## gamma-LiFeO2 in I41/amd
DFT (r2SCAN) results
μ_0M (r2SCAN): 0.00 T

## cubic Tl3FeF6 in Fm-3m, #225
DFT (r2SCAN) results
μ_0M (r2SCAN): 0.00 T

## Ba3BiMnF5 in R-3m
DFT (r2SCAN) results
μ_0M (r2SCAN): 0.00 T

## tetragonal WCo7P2 in I4/mmm, #139
DFT (r2SCAN) results
μ_0M (r2SCAN): 0.18 T